Q: What does r2SCAN meta-GGA give for a Ca<sub>2</sub>TiO<sub>4</sub>(001) slab (I4/mmm, tetragonal) (outermost layer O, subsurface Ca, from the bulk band edges)?
A: The electron affinity is 2.2 eV.